Computed values

formula	symmetry	case	method	remark	result
α-AlF3(01-12) at its sixfold site	-	reaction Al(dmae)* + F* + Hdmae(g) → Al(dmae)2* + HF(g) (dmae = 2-dimethylaminoethoxide) at a top Al atom (originally bonded to 6 F), 1.92 nm² cell	rev-vdW-DF2//r2SCAN+rVV10	not checked against measurements; crowded by its periodic images	ΔE of ligand uptake -0.16 eV
wurtzite aluminum nitride	P6$_3$mc	$\mathrm{P_{N}}$, charge +3, spin 1/2, about C1 symmetry, nucleus: Al with 3 N at 1.83 to 1.85 Å and 1 P at 2.51 Å, 2.51 Å from the atom with the most spin	HSE06	a lower, rearranged state exists; the isotropic part lacks core polarization	smallest-magnitude principal value of the ²⁷Al hyperfine tensor 10.7 MHz; intermediate-magnitude principal component of A(²⁷Al) -11.1 MHz; largest-magnitude principal value of the ²⁷Al hyperfine tensor -11.6 MHz
low-density amorphous InGaZnO$_4$ (5.53 g/cm³)	-	In atom (with a share of the trapped electrons; neighbours O at 2.09, 2.11, 2.23 and 2.39 Å; nearest metal In at 2.87 Å; 3.2 Å from the defect) at interstitial H (charge -1; as a hydroxyl; nearest metals Ga at 2.3 Å, Zn at 2.6 Å, In at 2.8 Å, In at 2.8 Å and Zn at 2.9 Å)	HSE06 ΔSCF on r2SCAN geometries	not checked against measurements; a learned potential made the glass; it may ionize in a larger cell; metals trap two of the electrons, and in HSE06 such forms are almost never as stable as charge +1; includes a lasting rearrangement of the glass; without the cell's charged background, about 0.2 eV higher per unit of positive charge	In 3d chemical shift in binding energy, referenced to the average of all In sites in the defect-free film -0.65 eV
Cl at the (10-12)[1-210] symmetric tilt grain boundary of hcp Ru	-	substituting on the most compressed Ru site, one solute atom per 0.69 nm²	r2SCAN	this method missed its lab check	segregation energy relative to a substitutional site in bulk Ru (negative = favorable segregation) -1.04 eV
vitreous GeS$_2$	-	reaction Ge-S + HF → Ge-F + H-S of one molecule with one Ge-S bond, at one 2.35 Å bond picked for a low transition state, with the attacked Ge bonded to 2 S, and the leaving S to 2 Ge at an angle of 83° to the bond	PBE0-D3(BJ) on r2SCAN+rVV10 geometries	a learned potential made the glass	calculated supercell bandgap at the Γ point prior to insertion of the molecule 3.29 eV; calculated reactant-state energy gap of the cell at the Gamma point (molecule alongside) 3.38 eV
amorphous SiO$_2$ film surface with an areal OH density of 4.1/nm²	-	reaction O-[C5H13O2Si]* + MoF6 → O-MoF5* + [C5H13O2Si]F at a full inhibitor layer of trimethoxy(propyl)silane (bound by Si(nPr)(OMe)3 + H* → SiC5H13O2* + CH4O; 2.8 per nm²), less one molecule per cell,, 1.45 nm² cell, gas at 10 Pa	transition-state theory on optB88-vdW//r2SCAN+rVV10	not checked against measurements; from a constrained structure, not a true saddle; one patch of a glass that a learned potential made; the separated products may be too high; the slab has a lower form; with estimated vibrations	log10 of net reaction events per site per second at 250 °C, disregarding competing reactions -12.4; log10 of net reaction events per site per second at 400 °C, disregarding competing reactions -9.8; log10 of net reaction events per site per second at 550 °C, disregarding competing reactions -8.0
the gas-phase dissociative ionization e⁻ + Nb(O)Me → NbMe + O⁺ + 2 e⁻	-	-	ωB97M-V//ωB97X-D3(BJ)	not checked against measurements	thermodynamic threshold (T = 0 K) 21.26 eV
chlorinated monoclinic HfO2(-111), with 9.2 Cl per nm²	-	ligand transfer Cl* + Zn(C2H5)2 → C2H5* + ZnCl(C2H5), which hands C2H5 to a top Hf atom (originally bonded to 4 O and 3 Cl), 1.31 nm² cell	r2SCAN+rVV10	includes the strain of a crowded layer; the saddle covers only part of the step	atomic charge of the reacting Hf atom at the transition state from Bader analysis 2.56 e; atomic charge of the reacting Cl atom at the transition state from Bader analysis -0.68 e; atomic charge of the reacting Zn atom at the transition state from Bader analysis 0.91 e; atomic charge of the reacting C atom at the transition state from Bader analysis -0.35 e